DFT results

r2SCAN+D3(BJ) predicts that O substituting for P (next to 1 Mo, 4 Ta and 1 W) in Ta2WMoP4 [Amm2] (1 in 12) (remark: doubtful: it includes the strain energy of another functional's geometry) has a substitution energy of 0.0 eV. DFT (r2SCAN) predicts that the (010) ordered Ba₀.₅Sr₀.₅ZnOS surface [Amm2, #38] (d_slab = 7.7 Å) has an ionization energy of 4.8 eV. PBE+D3(BJ) predicts that Sb(Se) (next to 3 Ga) in TlGaSSe [P3m1, #156] (on 1 of 8 sublattice sites) (remark: doubtful) has a substitution energy of 1.7 eV. DFT (PBEsol) predicts that Hg substituting for Ga (site 3 of 3) in Ga3AlN3P [P3m1] (1 in 12) has a density of states within about 0.4 eV of the Fermi level of 0.069 states/eV per atom.